{"compound": "O vacancy in amorphous In–Ga–O with a cation ratio In:Ga of 3:1", "system": "number of atoms: 180, sample index: 5, Fermi level: CBM, reference: ½O2", "method": "r2SCAN", "remark": "a learned potential made the glass; not checked against measurements; corrected for the glass's own relaxation", "formation energy E^f[X^q] of the lowest-energy site, q = +2 [eV]": 1.00}